Computed values

- H3OBr (R3m): LDA (remark: doubtful: it relaxed to a cell whose proportions differ from the given one's by over 8%) lowest zone-center optical phonon frequency (negative if imaginary) 173.0 cm^-1
- KAgSiF6 (P312): PET-MAD-S 1.6 (machine-learned potential) Hill shear modulus 10.59 GPa, E_Hill 28.47 GPa, elastic stiffness constant C11 67.08 GPa, elastic stiffness constant C12 52.24 GPa, elastic stiffness constant C13 15.46 GPa, elastic stiffness constant C33 26.95 GPa
- Cl4Cs2Yb (I4/mmm), (001) plane strained biaxially by -0.75%: SevenNet-0+D3(BJ) (machine-learned potential) cell volume per atom 34.6 Å^3/atom
- W3Mo (R-3m): LDA electronic DOS in a window of about ±0.4 eV centered on the Fermi energy 0.546 states/eV per atom
- CsF6LiPd (P312): HSE06 lowest zone-center optical phonon frequency (negative if imaginary) 45.53 cm^-1
- MgGeP2 (P-4m2), -0.5% uniaxial strain along [100]: HSE06 calculated energy band gap 1.04 eV; vs measured: unstrained MgGeP2 (sphalerite, F-43m): band gap = 2.0 eV
- Fe (Fm-3m): PBEsol (remark: doubtful) electronic DOS in a window of about ±0.4 eV centered on the Fermi energy 1.621 states/eV per atom
- BeO2 (Pa-3): HSE06 cell volume per atom 6.5 Å^3/atom
- BaF6Sn2 (Immm): PBEsol average electron effective mass 0.80 m0
- AgSTeTl (I2_12_12_1): PBEsol incompressibility 46 GPa
- inverse Heusler CoFe2Ga: r²SCAN (remark: without LO-TO splitting) highest phonon wavenumber at q = 0 (without LO–TO splitting) 280 cm^-1
- PdY3Zn2 (P-3m1): HSE12s lowest zone-center optical phonon frequency (negative if imaginary) 53.63 cm^-1
- F6Li2Ti (P-31m), applied [0001]–[1-100] shear of +2.25%: rev-vdW-DF2 calculated energy band gap 4.58 eV
- HfSe6TiZr (P312): LDA calculated energy band gap 0.00 eV
- cubic Hf3N4 (I-43d), -3% uniaxial strain along [110]: GLLB-SC calculated minimum direct band gap 2.170 eV; vs measured: unstrained Hf3N4 (cubic Th3P4 type, I-43d): band gap = 1.8 eV (nearly direct; spectroscopy combined with theory, soft X-ray spectroscopy)
- Pt2RhSc (P4/mmm): HISS cell volume per atom 15.1 Å^3/atom
- Fr2I5MoO (I4mm): HSE06 (remark: not the ground state) cell length a 8.359 Å, length of lattice vector c 11.72 Å, ρ_calc 4.837 g cm⁻³, avg. NN distance rNN 2.862 Å, shortest center-to-vertex distance in the Fr coordination polyhedron 4.159 Å, distance from Fr to its farthest first-shell neighbor 4.305 Å
- Lu2MgO6Sn (R-3): SevenNet-0 (machine-learned potential) lowest zone-center optical phonon frequency (negative if imaginary) 111.4 cm^-1
- CdMg4S4Se (I-4m2), -1.5% biaxial strain in the (110) plane: r²SCAN calculated energy band gap 3.15 eV
- Co4Si4TaZr (Cmmm): r²SCAN electronic DOS in a window of about ±0.4 eV centered on the Fermi energy 0.473 states/eV per atom, maximum zone-centre phonon frequency ω_max of the modelled cell 549.2 cm^-1, enthalpy of mixing ΔH_mix from the I4/mmm end members Co2ZrSi2 and Co2TaSi2 3.282 meV atom⁻¹
- ordered CsIn0.5Ga0.5Se2 (C2): PBEsol ΔEf -0.93 eV per atom
- InO2Ti4Zn (P-6m2): PBEsol electronic DOS in a window of about ±0.2 eV centered on the Fermi energy 0.653 states/eV per atom, Hill shear modulus 75.82 GPa, E_Hill 194.7 GPa, elastic stiffness constant C11 233.3 GPa, elastic stiffness constant C12 99.22 GPa, elastic stiffness constant C13 110.0 GPa
- ordered PbS0.8Te0.2 (P3m1): PBEsol elastic stiffness constant C44 6.96 GPa
- BGaP2 (P-4m2): r²SCAN lowest zone-center optical phonon frequency (negative if imaginary) 183.0 cm^-1, average lattice thermal conductivity at room temperature 81.43 W/(m K), basal-plane (⊥ c) lattice thermal conductivity at room temperature 89.31 W/(m K), c-axis phonon thermal conductivity κph at room temperature 65.68 W/(m K), orientation-averaged phonon thermal conductivity at room temperature for isotopically pure material 88.62 W/(m K)
- ordered SrAgP0.5As0.5 (P-6m2): r²SCAN lowest zone-center optical phonon frequency (negative if imaginary) 67.96 cm^-1
- ScCu4In (F-43m), +2.4% uniaxial strain along [001], other dimensions held: PET-OMat-S (machine-learned potential) (remark: without LO-TO splitting) highest phonon wavenumber at q = 0 (without LO–TO splitting) 281 cm^-1
- AgBaHO (P4/nmm): SevenNet-l3i5 (machine-learned potential) (remark: doubtful: it relaxed to a cell whose proportions differ from the given one's by over 8%) lowest zone-center optical phonon frequency (negative if imaginary) -269.8 cm^-1
- Fe3Zn (P4/mmm): r²SCAN magnetization M 2.04 μB/atom
- Pb2S5SeZr (P3m1): r2SCAN+D3(BJ) lowest zone-center optical phonon frequency (negative if imaginary) 18.11 cm^-1
- In6P5Sb (C222): PET-MAD-S 1.6 (machine-learned potential) Hill shear modulus 27.92 GPa, E_Hill 72.57 GPa, νH 0.300, Vickers hardness (empirical model) 4.215 GPa, speed of sound (longitudinal, polycrystalline) 4.448 km s⁻¹, shear sound speed (polycrystalline) 2.379 km s⁻¹
- MgNiO2 (Pmmm): PBEsol cell length a 2.938 Å, b lattice parameter 2.943 Å, length of lattice vector c 4.150 Å, ρ_calc 5.322 g cm⁻³, avg. NN distance rNN 2.075 Å
- ordered Ga0.75Al0.25Sb (P-4m2): r2SCAN+D4 cell volume per atom 28.7 Å^3/atom